DFT results

- a-InGaZnO₄ (low density, 4.75 g/cc), Zn atom (neighbours O at 1.81, 1.83 and 2.15 Å; nearest metal Ga at 3.22 Å; 4.5 Å from the defect) at an O vacancy (charge +1; the missing O was bonded to 3 In and 1 Ga; nearest metals In at 2.3 Å, Ga at 2.3 Å, In at 2.4 Å, In at 2.5 Å and In at 3.6 Å): r2SCAN (remark: not checked against measurements; a learned potential made the glass; the isotropic part lacks core polarization; this form is never the stable one in HSE06) isotropic ⁶⁷Zn hyperfine coupling constant -7.7 MHz, smallest-magnitude principal value of the ⁶⁷Zn hyperfine tensor -7.0 MHz, ⁶⁷Zn hyperfine coupling Ayy (intermediate-magnitude principal value) -7.7 MHz, principal ⁶⁷Zn hyperfine coupling constant of largest magnitude -8.3 MHz